Computed values

## MnFe2S4 [I-4]
r2SCAN results
calculated least direct gap: 1.21 eV

## MgZrN2 [I41/amd]
HSE06 results
calculated least direct gap: 1.60 eV
calculated band gap with spin-orbit coupling: 1.57 eV

## ZnFeOCl3 [Pmmn]
r2SCAN+U+rVV10 results
calculated least direct gap: 2.30 eV

## Li2FeP4O12 [Pnna]
HSE06 results
calculated least direct gap: 4.47 eV
density: 2.77 g/cm³
energy above competing phases: 3 meV/atom

## CrGeV2O6 [R3]
HSE06 results
calculated least direct gap: 1.61 eV

## Li2Sc3Cr3O6(CO3)4 [P-1]
HSE06 results
calculated least direct gap: 4.54 eV
density: 3.40 g/cm³
energy above competing phases: 27 meV/atom

## BaCoF4 [Cmc21]
r2SCAN+U results
calculated least direct gap: 3.96 eV

## Mg2TaN3 [Immm]
B3LYP results
calculated least direct gap: 2.35 eV
density: 7.19 g/cm³

## MnPo [P4/nmm]
r2SCAN results
calculated least direct gap: 1.73 eV

## SrNi2O4 [P21/m]
r2SCAN+U results
calculated least direct gap: 0.60 eV

## Fe5B12N12Se5 [P-1]
r2SCAN results
calculated least direct gap: 0.15 eV
calculated band gap with spin-orbit coupling: 0.12 eV

## KGe3N3 [P21/c]
r2SCAN results
calculated least direct gap: 1.81 eV

## Cu5O4 [P-1]
HSE06 results
calculated least direct gap: 2.23 eV
density: 6.36 g/cm³
energy above competing phases: 70 meV/atom

## Mg3Al3N5 [P1]
HSE06 results
calculated least direct gap: 3.67 eV
density: 3.02 g/cm³
energy above competing phases: 42 meV/atom
experiment: Mg3Al3N5 (hexagonal): density = 3.05 g/cm³

## SrCaHf2Ta4O12 [P21/m]
r2SCANh results
calculated least direct gap: 0.45 eV
density: 9.30 g/cm³
energy above competing phases: 35 meV/atom

## HfTi2O6 [P2/c]
r2SCAN results
calculated least direct gap: 3.43 eV

## HfVF6 [Fm-3m]
HSE06 results
calculated least direct gap: 4.01 eV

## NiSnSb2S6 [P21/c]
r2SCAN+rVV10 results
calculated least direct gap: 1.09 eV

## LuAg3Br6 [R-3m]
r2SCAN+rVV10 results
calculated least direct gap: 1.95 eV

## Zn2PN3 [Cmc21]
HSE06 results
calculated least direct gap: 4.97 eV

## Cu3SF [Pbcm]
r2SCAN+rVV10 results
calculated least direct gap: 0.48 eV

## Fr2KInCl6 [Fm-3m]
HSEsol results
calculated least direct gap: 5.09 eV
density: 4.14 g/cm³
energy above competing phases: -17 meV/atom

## LaFeO3 (lanthanum orthoferrite) [Cmcm]
HSE06 results
calculated least direct gap: 3.47 eV

## Sc2SiTe5 [C2/m]
r2SCAN+rVV10 results
calculated least direct gap: 0.29 eV

## NaMgIrH6 [P-43m]
HSE06 results
calculated least direct gap: 5.04 eV
calculated band gap with spin-orbit coupling: 4.65 eV

## Pb2Ta2O7 (lead pyrotantalate) [Ima2]
HSE06 results
calculated least direct gap: 3.65 eV
calculated band gap with spin-orbit coupling: 3.35 eV

## HgCdO2 [Pnnm]
HSE06 results
calculated least direct gap: 2.42 eV

## ZnMnSn2N4 [I-4]
HSE06 results
calculated least direct gap: 0.75 eV

## BeZnP2 [Pca21]
HSE06 results
calculated least direct gap: 1.92 eV

## CoIr2Te4 [Fd-3m]
HSE06 results
calculated least direct gap: 0.93 eV

## Ba2InV3O11 [P21/c]
HSE06 results
calculated least direct gap: 4.77 eV
density: 4.57 g/cm³
energy above competing phases: 14 meV/atom

## TiP3N6 [C2/c]
r2SCAN+rVV10 results
calculated least direct gap: 1.09 eV